DFT results

1. a-HfO2 with a surface OH coverage of 6.7 per nm², reaction HfCl4 → HfCl4* (between the inhibitors) at a full inhibitor layer of pinacolborane (bound by HBpin + H* → BC6H12O2* + H2; 3.3 per nm²), less one molecule per cell,, surface cell area 1.19 nm²: optB88-vdW//r²SCAN+rVV10 (remark: not checked against measurements; one patch of a glass that a learned potential made; the top may be a constrained point on the way into the layer) ΔE‡ relative to the separated reactants -0.62 eV, transition-state energy relative to the adsorbed state 0.17 eV
2. clean TiN(100), reaction [C4H9S]* + SiH3(NSi2H6) → NSi2H6* + [C4H9S]SiH3 at a full inhibitor layer of butanethiol (bound by BuSH → C4H9S* + ½ H2; 5.6 per nm²), surface cell area 1.78 nm²: optB88-vdW//r²SCAN+rVV10 (remark: not checked against measurements; from a constrained structure, not a true saddle; the reference layer relaxed to a lower form) ΔE‡ relative to the separated reactants 4.35 eV, transition-state energy relative to the adsorbed state 4.82 eV
3. bare W(110), reaction [C6H6N]* + ZrCl4 → Cl* + [C6H6N]ZrCl3* at a full inhibitor layer of aniline (bound by aniline → C6H6N* + ½ H2; 2.7 per nm²), 1.48 nm² cell: r²SCAN+rVV10 (remark: not checked against measurements; from a constrained structure, not a true saddle) ΔE‡ relative to the separated reactants -0.93 eV
4. clean Ru(0001), reaction [C3H4F3S]* + Ru(EtCp)2 → EtCp* + [C3H4F3S]Ru(EtCp) (Ru(EtCp)2 = bis(ethylcyclopentadienyl)ruthenium) at a full inhibitor layer of CF3C2H4SH (bound by CF3C2H4SH → C3H4SF3* + ½ H2; 5.7 per nm²), less one molecule per cell,, surface cell area 1.57 nm²: optB88-vdW//r²SCAN+rVV10 (remark: not checked against measurements; an inhibitor lifts off the surface, over an unknown barrier; includes a rearrangement of the surface; the reference layer relaxed to a lower form; the top may be a constrained point on the way into the layer) ΔE‡ relative to the separated reactants 3.31 eV
5. bare Cu(111), reaction SiH2(NEt2)2 → C8H21N2Si* + H* (by C-H scission; SiH2(NEt2)2 = bis(diethylamino)silane) at a full inhibitor layer of butanethiol (bound by BuSH → C4H9S* + ½ H2; 6.1 per nm²), 1.48 nm² cell: r²SCAN+rVV10 (remark: not checked against measurements; a surface atom is drawn up, over an unknown barrier; from a constrained structure, not a true saddle) ΔE‡ relative to the separated reactants 3.13 eV, transition-state energy relative to the adsorbed state 3.59 eV, change in transition-state energy due to the inhibitor (inhibited − uninhibited, most favorable site on each) 3.89 eV
6. a-SiO2 with a surface OH coverage of 4.1 per nm², reaction Si(OH)(OtBu)3 → C12H27O4Si* + H* (by O-H scission, and then H2O leaves to the gas; Si(OH)(OtBu)3 = tris(tert-butoxy)(hydroxy)silane) at a full inhibitor layer of (dimethylamino)trimethylsilane (bound by SiMe3(NMe2) + H* → SiC3H9* + C2H7N; 2.8 per nm²), surface cell area 1.45 nm²: optB88-vdW//r²SCAN+rVV10 (remark: not checked against measurements; a higher saddle may lie on the way; an unconfirmed saddle; one patch of a glass that a learned potential made; the slab has a lower form) ΔE‡ relative to the separated reactants 1.90 eV, transition-state energy relative to the adsorbed state 2.94 eV, change in transition-state energy due to the inhibitor (inhibited − uninhibited, most favorable site on each) 2.44 eV